Crystal; Space group; Functional; Result
GeSeS; No. 25; r2SCAN+rVV10 shifted to the HSE06 gap; "n(0) 2.54; high-frequency dielectric constant ε∞ 6.44; refractive index at 589 nm 2.69; long-wavelength birefringence 0.134; optical anisotropy Δn (589 nm) 0.418; lowest photon energy with direct absorption coefficient α_dir ≥ 1 μm⁻¹ 1.83 eV"
VRb3S4; No. 62; r2SCAN+rVV10 shifted to the HSE06 gap; "n(0) 2.11; high-frequency dielectric constant ε∞ 4.47; refractive index at 589 nm 2.30; long-wavelength birefringence 0.024; optical anisotropy Δn (589 nm) 0.033; lowest photon energy with direct absorption coefficient α_dir ≥ 1 μm⁻¹ 2.88 eV"
SrZrP2O8; No. 164; r2SCAN shifted to the HSE06 gap; "n(0) 1.69; high-frequency dielectric constant ε∞ 2.85; refractive index at 589 nm 1.71; long-wavelength birefringence 0.038; optical anisotropy Δn (589 nm) 0.039; Abbe value 49"
C8H18Cl6N10P6; No. 2; r2SCAN+rVV10 shifted to the HSE06 gap; "n(0) 1.73; high-frequency dielectric constant ε∞ 3.00; refractive index at 589 nm 1.75; long-wavelength birefringence 0.016; optical anisotropy Δn (589 nm) 0.018; Abbe value 50"
orthorhombic indium molybdate; -; r2SCAN shifted to the HSE06 gap; "n(0) 1.82; high-frequency dielectric constant ε∞ 3.30; refractive index at 589 nm 1.85; long-wavelength birefringence 0.008; optical anisotropy Δn (589 nm) 0.009; Abbe value 30"
Na2CaZn2S4; C2/m; r2SCAN shifted to the HSE06 gap; "n(0) 2.09; high-frequency dielectric constant ε∞ 4.35; refractive index at 589 nm 2.17; long-wavelength birefringence 0.065; optical anisotropy Δn (589 nm) 0.075; Abbe value 19"
K3NaNp2O9; P-3m1; r2SCAN shifted to the HSE06 gap + spin-orbit coupling; "n(0) 2.04; high-frequency dielectric constant ε∞ 4.17; refractive index at 589 nm 2.15; long-wavelength birefringence 0.014; optical anisotropy Δn (589 nm) 0.023; lowest photon energy with direct absorption coefficient α_dir ≥ 1 μm⁻¹ 2.54 eV"
Hg2PbO4; No. 12; r2SCAN shifted to the HSE06 gap; "n(0) 2.49; high-frequency dielectric constant ε∞ 6.22; refractive index at 589 nm 2.59; long-wavelength birefringence 0.206; optical anisotropy Δn (589 nm) 0.309; lowest photon energy with direct absorption coefficient α_dir ≥ 1 μm⁻¹ 1.46 eV"